DFT results

* tungsten(VI) sulfide (P4/ncc, no. 130): r²SCAN (remark: doubtful: it includes the strain energy of another functional's geometry) formation energy -0.4 eV per atom